CsAgP2S6 (Imm2, No. 44) / GGA-PBEsol / volume 29 Å³/atom
RuRh (R-3m), -2.25% biaxial strain in the (11-20) plane / GGA-PBEsol (remark: doubtful: the average over energy may be far from the value at the Fermi level itself, and can even change the other way) / density of states within about 0.2 eV of the Fermi level 1.010 states/eV per atom
GaBNSb (R3m, No. 160), P = 9 GPa / GGA-PBEsol / volume 14 Å³/atom
ordered Cd0.4Zn0.6S0.8Se0.2 (R3m, No. 160) / GGA-PBE / formation energy -0.7 eV/atom
ordered Sn0.5Ge0.5O2 (Pmmm, No. 47) / GGA-PBE / volume 11 Å³/atom
Ta (Fm-3m) / LDA (remark: doubtful: the cell is unstable against strain in DFT) / elastic constant C11 81.12 GPa / elastic constant C12 276.2 GPa / elastic constant C44 25.53 GPa
WSSe, atomically thin sheet / SevenNet-0 (machine-learned potential) (remark: without LO-TO splitting) / highest zone-center phonon 388 cm-1
NaHgCl3 (Pm-3m) / r²SCAN / density of states within about 0.2 eV of the Fermi level 0.035 states/eV per atom
TiMoRe2 (Fm-3m, No. 225), -1% equibiaxial strain in (110) / GGA-PBE / lowest optical phonon at the zone centre (negative if imaginary) 175.2 cm⁻¹
In3PAsSb (Cm, No. 8) / MACE-MPA-0 (machine-learned potential) / shear modulus (Hill average) 20.03 GPa / Young's modulus (Hill average) 53.05 GPa / Poisson's ratio (Hill average) 0.325 / Vickers hardness (empirical estimate) 3.024 GPa / longitudinal speed of sound in a polycrystal 3.856 km/s / transverse speed of sound in a polycrystal 1.965 km/s
ordered AlSe0.5S0.5, atomically thin sheet, strained +1% along both in-plane axes / LDA / ionization potential 6.0 eV
CoPdSn4 (P4/mmm, No. 123) / MACE-MPA-0 (machine-learned potential) / shear modulus (Hill average) 27.85 GPa / Young's modulus (Hill average) 74.82 GPa / elastic constant C11 114.1 GPa / elastic constant C12 69.95 GPa / elastic constant C13 53.67 GPa / elastic constant C33 132.2 GPa
strontium aluminum tantalate (Sr2AlTaO6) (P4/mmm, No. 123), +1.5% equibiaxial strain in (001) / GGA-PBE / energy relative to the unstrained cell 5.983 meV/atom / mean in-plane stress, positive in tension 5.175 GPa
tetragonal BaTiO3 (P4mm), +0.5% uniaxial strain along [100] / GW (G₀W₀@PBE) / calculated smallest direct gap 3.668 eV [experiment: unstrained BaTiO3 (tetragonal, P4mm): smallest direct gap = 3.13 eV (single crystal, 298 K, from k^2 extrapolation, optical absorption edge)]
ordered In0.5Ga0.5Sb0.25As0.5P0.25 (Pmm2, No. 25) / PET-OMat-S (machine-learned potential) / bulk modulus 51 GPa
fluorite-type CoSi2 (Fm-3m), +1.6% biaxial strain in the (110) plane / GGA-PBEsol / lowest optical phonon at the zone centre (negative if imaginary) 323.9 cm⁻¹
tin carbide (SnC) (P6_3mc, No. 186) / r²SCAN / formation energy 0.7 eV/atom
tungsten diselenide (WSe2), atomically thin sheet, strained +3% along both in-plane axes / GFN1-xTB (tight binding) / lowest optical phonon at the zone centre (negative if imaginary) 174.2 cm⁻¹
zinc metasilicate (ZnSiO3) (Imm2, No. 44) / GGA-PBE (remark: doubtful: it includes the strain energy of another functional's geometry) / formation energy -2.1 eV/atom [experiment: ZnSiO3 (phase not stated): formation enthalpy = -1260 kJ/mol (298 K)]
In6GaPAs6 (Imm2, No. 44), applied [010]–[001] shear of +2.4% / GGA-PBE / mean distance to the nearest neighbour 2.617 Å / shortest distance from As to its first shell of neighbours 2.532 Å / longest distance from As to its first shell of neighbours 2.680 Å
SmPd2Ga2 (I4/mmm), -2.4% uniaxial strain along [100], other dimensions held / r²SCAN (remark: doubtful: the cells may be in different spin or electronic states, so their differences needn't come from the stated change) / magnetic moment 1.2 μB/atom
B1 yttrium monosulfide / rSCAN (remark: without LO-TO splitting) / highest zone-center phonon 291 cm-1
ScZnInO4 (R3m, No. 160), +3% equibiaxial strain in (0001) / GGA-PBEsol (remark: without LO-TO splitting) / highest zone-center phonon 599 cm-1
CuCd4As3 (P-6m2, No. 187), P = 1.5 GPa / MACE-MPA-0 (machine-learned potential) / volume 23 Å³/atom
alpha-sodium metavanadate, +1% equibiaxial strain in (001) / PET-MAD-S 1.6 (machine-learned potential) / energy relative to the unstrained cell 0.525 meV/atom / mean in-plane stress, positive in tension 0.573 GPa
ordered Sn0.5Ge0.5Se0.5Te0.5 (Pm, No. 6), applied [100]–[010] shear of +5.4% / r2SCAN+rVV10 / calculated band gap 0.6 eV
CuFe7C2 (P4/mmm, No. 123) / LDA / density 7.993 g/cm³ / mean distance to the nearest neighbour 1.985 Å / lattice constant a 5.192 Å / lattice constant c 3.687 Å / mean distance from the Fe site to its first shell of neighbours 2.376 Å
ordered InSb0.75P0.25 (P-43m, No. 215), uniaxially strained by +1.5% along [110], zero transverse strain / MACE-MPA-0+D3(BJ) (machine-learned potential) (remark: without LO-TO splitting) / highest zone-center phonon 282 cm-1
InLiO (P4/mmm, No. 123) / r²SCAN / volume 13 Å³/atom
ordered WSe0.5Te1.5, atomically thin sheet, +0.75% in-plane uniaxial strain perpendicular to the shortest lattice vector / Stillinger-Weber (force field) / energy relative to the unstrained cell 0.573 meV/atom / uniaxial stress, positive in tension 0.689 N/m
Mn2OS (P2_1/m, No. 11), -1.6% equibiaxial strain in (100) / GGA-PBE / largest spin moment on one atom 4.070 μB
ordered Rb0.5Li0.5TaO3 (Pmm2, No. 25), uniaxially strained by +2% along [100], zero transverse strain / GGA-PBE / electron effective mass 0.49 m_e